Simulation summary

| Crystal | Space group | Theory | Volume [Å³ per atom] |
|---|---|---|---|
| RuCo2Si2 | #69 | HSE06 hybrid DFT | 11.9 |
| ZnCd3S3Se | #160 | DFT-LDA | 23.3 |
| Ca4SeS2Te | #47 | PET-MAD-S 1.6 (machine-learned potential) | 26.3 |
| ZnFeZr2 | #123 | PET-OMat-S (machine-learned potential) | 17.4 |